DFT results

oxidation of the Ge–Si bond in the SiGe cluster model Ge(SiH3)(OH)2-SiH3 by H2O2 in aqueous solution, no further explicit waters, etchant at 1 mol/L, multistep oxidation by ωB97M-V/SMD//B3LYP-D4 (remark: this method missed its lab check) -> electronic energy of the third intermediate relative to the separated reactants (with the bond broken and nothing in its place) -21.7 kJ/mol, electronic energy of the fourth transition state relative to the separated reactants (Ge-O forms, O-O breaks and H transfer) 44.7 kJ/mol, electronic energy of the product complex relative to the separated reactants -491.3 kJ/mol
Si–O bond-breaking reaction of the SiO2 model cluster Si(OH)F2-OSi(OH)3 with HO2⁻ (O–O bond retained) in water, 3 further explicit waters, etchant at 1 mol/L, associative path by ωB97M-V/SMD//B3LYP-D4 (remark: this method missed its lab check) -> electronic energy of the third intermediate relative to the separated reactants (adduct) -82.0 kJ/mol, electronic energy of the fourth transition state relative to the separated reactants (Si-O breaks) -81.6 kJ/mol, electronic energy of the product complex relative to the separated reactants -119.0 kJ/mol
hydrolysis of the Si–O bond of Si(CH3)2(OH)-OH (a low-k organosilicate cluster model) in aqueous solution, 3 further explicit waters, in pure water, associative path by ωB97M-V/SMD//B3LYP-D4 (remark: this method missed its lab check) -> electronic energy of the third intermediate relative to the separated reactants (adduct) 68.1 kJ/mol, electronic energy of the fourth transition state relative to the separated reactants (Si-O breaks and 3 H transfers) 84.2 kJ/mol, electronic energy of the product complex relative to the separated reactants -36.3 kJ/mol
water-induced Si–O bond scission in aqueous Si(OH)3-OSi(OSiH3)3 (a molecular model of SiO2), 3 further explicit waters, in pure water, associative path by ωB97M-V/SMD//B3LYP-D4 (remark: this method missed its lab check) -> electronic energy of the third intermediate relative to the separated reactants (adduct) 8.1 kJ/mol, electronic energy of the fourth transition state relative to the separated reactants (Si-O breaks) 10.8 kJ/mol, electronic energy of the product complex relative to the separated reactants -27.3 kJ/mol